amorphous In-Ga-Zn-O (In:Ga:Zn = 2:1:3), O atom (bonded to 1 Ga and 2 Zn; 3.58 Å from the defect) at interstitial H (charge -1; as H on metal; nearest metals Zn at 1.5 Å, Zn at 1.8 Å, Zn at 1.9 Å, Zn at 2.9 Å and Zn at 3.4 Å) by LAK on r²SCAN geometries (remark: such values missed their lab check; a learned potential made the glass; usually not the lowest form at this charge; includes a lasting rearrangement of the glass) -> quadrupole coupling C_Q of ¹⁷O 3.80 MHz
OH-terminated α-Al2O3(0001) with terminal and bridging OH densities of 5.1 and 5.1 nm⁻², respectively, surface Al atom (bonded to 4 O, and to O of the adsorbate; 1.6 Å below the adsorbate-free surface's top heavy atom) beside intact adsorbed EtOH, surface concentration Γ = 0.73 nm⁻² by HSE06 ΔSCF on r²SCAN+rVV10 geometries (remark: a bond of the surface opens) -> core-level Al 2p3/2 binding-energy shift (relative to the substrate's own line) 0.79 eV